formula & symmetry & lab value & method & formation energy [eV per atom] \\
\hline
Gd6NiTe2 & P-62m & - & r2SCAN+rVV10 & -0.81 \\
BaSrGeO$_{4}$ & P2$_{1}$2$_{1}$2$_{1}$ & - & r2SCAN & -2.74 \\
ZrPd3Si3 & Cmcm & - & r2SCAN & -0.73 \\
ordered Mg$_{0.5}$Hg$_{0.5}$SiP$_{2}$ & I$\bar{4}$ & - & r2SCAN & -0.33 \\
UFe4P12 & Im-3 & - & r2SCAN & -0.55 \\
BeCdGe2P4 & I-4 & - & r2SCAN & -0.21 \\
LaOTeSe2 & P4/nmm & - & r2SCAN & -1.73 \\
VN & I41md & VN (Fm-3m): formation enthalpy -217.2 kJ/mol (298 K) & r2SCAN & -1.33 \\
calcium ferrite (CaFe$_{2}$O$_{4}$) & - & formation enthalpy -363.37 kcal/mol (298 K) & r2SCAN+U & -2.19 \\
ZnFeSn2O6 & P1 & - & r2SCAN+U & -1.77 \\
Cs$_{2}$LiPO$_{4}$ & Cmc2$_{1}$ & - & r2SCAN & -2.45 \\
SnMoF5 & C2/c & - & r2SCAN+U & -2.61 \\
CaLa$_{2}$S$_{2}$F$_{4}$ & I4/mmm & - & r2SCAN & -3.72 \\
KSnPS4 & P21/c & - & r2SCAN & -0.74 \\
In$_{5}$As$_{3}$S$_{3}$ & Pmm2 & - & r2SCAN+rVV10 & -0.49 \\
tavorite lithium iron fluorosulfate & - & - & r2SCAN+U & -2.02 \\
La$_{2}$ZnCoO$_{6}$ & R$\bar{3}$ & - & r2SCAN+U & -2.59 \\
Ag$_{3}$NbSe$_{2}$S$_{2}$ & Cmm2 & - & r2SCAN+rVV10 & -0.47 \\
europium perchlorate & P6$_{3}$/m & - & r2SCAN & -0.47 \\
Zn$_{2}$Sn$_{2}$As$_{3}$N & C2 & - & r2SCAN & -0.13 \\
Ag$_{2}$InBSe$_{4}$ & I$\bar{4}$ & - & r2SCAN & -0.33 \\
Sr$_{2}$CaPtO$_{6}$ & P2$_{1}$/c & - & r2SCAN & -2.16 \\
Bi$_{4}$GeTe$_{6}$S & P$\bar{3}$m1 & - & r2SCAN+rVV10 & -0.26 \\
indium oxybromide & Pmmn & - & r2SCAN+rVV10 & -1.51 \\